According to r2SCAN+rVV10, the (10-10) surface of SrAl12O19 in P63/mmc has a surface energy per unit area of 2.25 J/m^2.

At the DFT (r2SCAN) level, a BaAu3Cd2(001) slab in Pnma, no. 62 shows a surface energy per unit area of 0.70 J/m^2.

At the r2SCAN+rVV10 level, an AgCuZrTe3(100) slab in C2/m, no. 12 shows a surface energy per unit area of 0.37 J/m^2.

According to DFT (r2SCAN), a PrYCo4(311) slab in F-43m, no. 216 has a surface energy per unit area of 1.26 J/m^2.

At the r2SCAN+rVV10 level, an alpha-GaN(11-20) slab shows a surface energy per unit area of 2.19 J/m^2.

According to DFT (r2SCAN), a Zr5Sn3N(10-12) slab in P63/mcm, no. 193 has a surface energy per unit area of 1.53 J/m^2.

At the DFT (r2SCAN) level, a Nb2NiSi2(001) slab in C2/m, no. 12 (spin-unpolarized) shows a surface energy per unit area of 2.39 J/m^2.

At the DFT (r2SCAN) level, a TiTa2C3(010) slab in Immm, no. 71 shows a surface energy per unit area of 1.79 J/m^2.